First-principles data

We ran r²SCAN on (111) cleavage through a layer of substitutional Ru on Ir sites in Ir (#225) (3.91 Ru per nm² or 1 per 4 primitive cells of the plane, neutral cell, cut between atomic planes 2.22 Å apart) (remark: this method missed its lab check; may be of another magnetic state) and found that its change in relaxed work of separation per Ru atom (bulk-to-surface segregation energy, negative if embrittling) is 0.26 eV and its change in relaxed work of separation ΔW_sep/W_sep,0 relative to the pure crystal is 3.2 %.